DFT results

- PbCdSeTe in Amm2, at 2 GPa: r2SCAN mean density of states in a window of roughly ±0.2 eV centred on EF 0.096 states/eV per atom
- ordered W0.2Mo0.8 in I4/m, (100)-plane biaxial strain: +0.5%: LDA mean density of states in a window of roughly ±0.2 eV centred on EF 0.572 states/eV per atom, E_strain 0.969 meV per atom, direction-averaged in-plane stress σip (positive for tension) 2.554 GPa
- HfNb2CN2 in I4mm, at the lattice parameters of TiNb2CN2: r2SCAN mean density of states in a window of roughly ±0.2 eV centred on EF 0.293 states/eV per atom
- NaAs in P4/mmm: PBE+D3 mean density of states in a window of roughly ±0.2 eV centred on EF 0.293 states/eV per atom, average band velocity magnitude at EF 11.11 10⁵ m/s
- Ag3Cu3Sn2 in Amm2, (001)-plane biaxial strain: -0.8%: LDA mean density of states in a window of roughly ±0.2 eV centred on EF 0.259 states/eV per atom
- InSbPAs in Pmm2: PBE mean density of states in a window of roughly ±0.2 eV centred on EF 0.276 states/eV per atom
- PtCu3As2 in P-4m2: PBE mean density of states in a window of roughly ±0.2 eV centred on EF 0.372 states/eV per atom
- IrRhAl2 in P4/mmm, +2% equibiaxial strain in (001), other strain components zero: r2SCAN mean density of states in a window of roughly ±0.2 eV centred on EF 0.279 states/eV per atom, average band velocity magnitude at EF 4.422 10⁵ m/s, E_strain 16.90 meV per atom, direction-averaged in-plane stress σip (positive for tension) 9.774 GPa
- Mn3Co in Cmmm: LDA (remark: doubtful) mean density of states in a window of roughly ±0.2 eV centred on EF 2.061 states/eV per atom
- CaY in Pm-3m, uniaxially strained by -2% along [110]: vdW-DF-cx mean density of states in a window of roughly ±0.2 eV centred on EF 1.589 states/eV per atom, average band velocity magnitude at EF 2.410 10⁵ m/s, E_strain 1.352 meV per atom, uniaxial stress (tension positive) -0.664 GPa
- ordered FeGe0.5Si0.5 in P2_1, pressurized to 4.5 GPa: PBE mean density of states in a window of roughly ±0.2 eV centred on EF 0.868 states/eV per atom, DOS spin polarization near EF -55.21 %, maximum local spin moment 1.065 Bohr magnetons
- Ru2Co2PdNi3 in Pmm2: PBEsol mean density of states in a window of roughly ±0.2 eV centred on EF 1.599 states/eV per atom, DOS spin polarization near EF -9.50 %, maximum local spin moment 1.381 Bohr magnetons
- HfWSi in Ima2: WC mean density of states in a window of roughly ±0.2 eV centred on EF 0.504 states/eV per atom
- Hf2ZrVN4 in Pmm2: PBE (remark: doubtful) mean density of states in a window of roughly ±0.2 eV centred on EF 0.467 states/eV per atom
- CuHfN2 in P3m1, -4.5% uniaxial strain along [0001], other dimensions held: LDA mean density of states in a window of roughly ±0.2 eV centred on EF 0.799 states/eV per atom, average band velocity magnitude at EF 2.768 10⁵ m/s, E_strain 30.59 meV per atom
- Fe2AsCl, nanosheet, uniaxially strained by -0.8% along a shortest lattice vector: PBEsol mean density of states in a window of roughly ±0.2 eV centred on EF 0.472 states/eV per atom, DOS spin polarization near EF 38.61 %, maximum local spin moment 2.340 Bohr magnetons, E_strain -0.133 meV per atom, uniaxial stress (tension positive) 0.145 N/m